Simulation summary

Formula	Space group	Method	Result
F<sub>6</sub>FeIn	R-3, #148	r2SCAN+U	average Fe Bader charge 2.19 e; average In Bader charge 2.25 e; average F Bader charge -0.74 e
AgCl<sub>6</sub>Cu<sub>2</sub>Pd	P-1, #2	r2SCAN+U+rVV10	average Ag Bader charge 0.72 e; average Cu Bader charge 0.69 e; average Pd Bader charge 0.88 e; average Cl Bader charge -0.50 e